First-principles data

Compound, Symmetry, Functional, Elastic stiffness C44 [GPa], Elastic stiffness C55 [GPa], Elastic stiffness C66 [GPa], Elastic stiffness C15 [GPa], Elastic stiffness C25 [GPa], Elastic stiffness C35 [GPa]
La6As2P3S, C2/m, r2SCAN+rVV10, 73.8, 40.1, 36.0, 17.3, -9.4, -7.9